rhombohedral Be₂CdZn₂S₅ [R3m], at p = 12 GPa | PET-OMAD-S (machine-learned potential) | average volume per atom: 16.0 Å³/atom
Zn4SSeTe2 [Pmm2] | GGA-PBEsol | average volume per atom: 19.9 Å³/atom
hexagonal MoIr₃ [P6₃/mmc], +1.5% biaxial strain parallel to (0001), zero out-of-plane strain | TPSS | electronic density of states near the Fermi level (within about 0.2 eV): 0.632 states/eV per atom
tetragonal Hf₃Au₂ [I4/mmm] | PET-OMAD-S (machine-learned potential) (remark: without LO-TO splitting) | ω_max(Γ): 142 cm-1